{"compound": "thermal ALD of ruthenium films on Ru(10-11) from the cyclohexadiene complex Ru(chd)(CO)3 with O2 as the second reactant", "system": "doses: 10 Pa for 2 s then 100 Pa for 10 s, with 5 s purges, chd: 1,3-cyclohexadiene", "method": "a mean-field microkinetic model on rev-vdW-DF2 (worse than guessing on published processes)", "remark": "this model missed its lab check; the precursor already loosens a ligand as it lands; the model has no sink for the precursor's carbon, so any that stays limits growth; saturation is unsure, as dense layers rebuild the surface; by-products leave only because the model's crowding weakens their binding; unlimited, CVD-like growth from an endless supply of gas, with solid C favoured", "net GPC (Ru, 300 °C) [atoms/nm²]": 110000, "net GPC (Ru, 400 °C) [atoms/nm²]": 75000}